Simulation summary

| formula | symmetry | functional | E_form [eV atom⁻¹] | expt. |
|---|---|---|---|---|
| Be2Ir2La | I4/mmm | r2SCAN | -0.55 | - |
| Hg | Pm-3n | PBE | -0.01 | - |
| Al2Lu2SrO7 | I4/mmm | PBE0 | -3.34 | - |
| HP3-SiS2 | - | rev-vdW-DF2 | -0.67 | SiS2 (Ibam): formation enthalpy = -250.6 kJ/mol (298 K) |
| CdAl2S4 | P-42c | r2SCAN | -1.13 | - |
| CoRuF6 | R-3 | r²SCAN+U | -2.14 | - |
| MnMgSe2 | I-42d | LDA | -0.64 | - |
| Li2Dy2O(PO4)2 | I-42m | r2SCAN | -2.96 | - |
| ScTlRb2Br6 | Fm-3m | r²SCAN+rVV10 | -1.74 | - |
| AlSrGeH | P3m1 | HSE06 | -0.57 | - |
| Bi3Au2TiLa3 | P63/mcm | r²SCAN+rVV10 | -0.85 | - |
| Ga2RuV5 | P-4m2 | PBEsol | -0.34 | - |
| ordered Mg0.5Zn0.5Au | Fm-3m | PBE | -0.43 | - |
| Cu3Gd3Sb4 | I-43d | r²SCAN+rVV10 | -0.84 | - |
| Al2Fe3Ce | Cmmm | r2SCAN | -0.19 | - |
| K2Co(SeO4)2·2H2O | P-1 | r²SCAN+U | -1.29 | - |